DFT results

Q: What does B2GP-PLYP-D3(BJ)//ωB97X-D3(BJ) give for WF(g) + e⁻ → W(g) + F⁻(g) (remark: not checked against measurements; a ground state's spin is unsure)?
A: The E_th (thermochemical, 0 K) is 2.12 eV.

Task: estimate the B2GP-PLYP-D3(BJ)//ωB97X-D3(BJ) result for dissociative electron capture by Pb(OH) in the gas phase to form Pb⁻ and OH (remark: not checked against measurements).
Answer: E_th (thermochemical, 0 K) 2.43 eV

Task: estimate the PBE0-D3(BJ)//ωB97X-D3(BJ) result for the reaction InH3(OH2)(g) + e⁻ → InH2(OH2)⁺(g) + H(g) + 2e⁻ (remark: not checked against measurements).
Answer: E_th (thermochemical, 0 K) 8.79 eV

Task: estimate the B2GP-PLYP-D3(BJ)//ωB97X-D3(BJ) result for the gas-phase dissociative ionization e⁻ + GaMe2(nBu) → GaMe2 + nBu⁺ (rearranged) + 2 e⁻ (remark: not checked against measurements).
Answer: E_th (thermochemical, 0 K) 10.09 eV

Task: estimate the ωB97M-V//ωB97X-D3(BJ) result for the gas-phase dissociative electron attachment e⁻ + ReO(OMe) → ReO + OCH3⁻ (remark: not checked against measurements; a ground state's spin is unsure; lacks the spin-orbit correction).
Answer: E_th (thermochemical, 0 K) 3.16 eV

Task: estimate the CCSD(T)//ωB97X-D3(BJ) result for the dissociative attachment process e + MoO2Br → Br⁻ + MoO2 in the gas phase (remark: not checked against measurements; some of this molecule's thresholds have a large triples correction).
Answer: E_th (thermochemical, 0 K) 0.72 eV

Q: What does CCSD(T)//ωB97X-D3(BJ) give for the electron-induced dipolar dissociation of gaseous NiI(NH2) into NiI⁺ and NH2⁻ (remark: not checked against measurements; a ground state's spin is unsure)?
A: The E_th (thermochemical, 0 K) is 10.88 eV.

Q: What does CCSD(T)//ωB97X-D3(BJ) give for the gas-phase electron-impact dissociative ionization CaO + e⁻ → Ca⁺ + O + 2e⁻ (remark: not checked against measurements)?
A: The E_th (thermochemical, 0 K) is 10.05 eV.

Task: estimate the B2GP-PLYP-D3(BJ)//ωB97X-D3(BJ) result for the gas-phase dissociative electron attachment e⁻ + C6HF5 → C6HF4⁻ (SMILES Fc1[c]cc(F)c(F)c1F) + F (parent molecule: pentafluorobenzene) (remark: not checked against measurements).
Answer: E_th (thermochemical, 0 K) 2.78 eV

Q: What does PBE0-D3(BJ)//ωB97X-D3(BJ) give for the process SiH2FI(g) + e⁻ → SiHFI(g) + H⁺(g) + 2e⁻ (remark: not checked against measurements)?
A: The E_th (thermochemical, 0 K) is 17.30 eV.

Q: What does CCSD(T)//ωB97X-D3(BJ) give for electron-impact ion-pair formation from gas-phase GaH2Cl giving GaHCl⁺ and H⁻ (remark: not checked against measurements)?
A: The E_th (thermochemical, 0 K) is 10.16 eV.

Q: What does r²SCAN-D4//ωB97X-D3(BJ) give for the gas-phase reaction e + RhH(CO)4 → CO⁺ + RhH(CO)3 + 2e (remark: not checked against measurements)?
A: The E_th (thermochemical, 0 K) is 14.85 eV.

Task: estimate the ωB97M-V//ωB97X-D3(BJ) result for the gas-phase dissociative electron attachment e⁻ + TaCl(NMe2) → TaCl⁻ + NMe2 (remark: not checked against measurements; a ground state's spin is unsure; spin-contaminated).
Answer: E_th (thermochemical, 0 K) 3.06 eV

Task: estimate the CCSD(T)//ωB97X-D3(BJ) result for the gas-phase dissociative ionization e⁻ + InHCl → InCl + H⁺ + 2 e⁻ (remark: not checked against measurements).
Answer: E_th (thermochemical, 0 K) 14.32 eV

Task: estimate the B2GP-PLYP-D3(BJ)//ωB97X-D3(BJ) result for the gas-phase dissociative electron attachment e⁻ + EtOH → OEt + H⁻ (parent molecule: ethanol) (remark: not checked against measurements; a structure keeps a stray imaginary mode).
Answer: E_th (thermochemical, 0 K) 3.80 eV

Q: What does PBE0-D3(BJ)//ωB97X-D3(BJ) give for the ion-pair dissociation channel e⁻ + SnH2Br → SnH2⁺ + Br⁻ + e⁻ (gas phase, cation as loosely bound fragments) (remark: not checked against measurements)?
A: The E_th (thermochemical, 0 K) is 6.92 eV.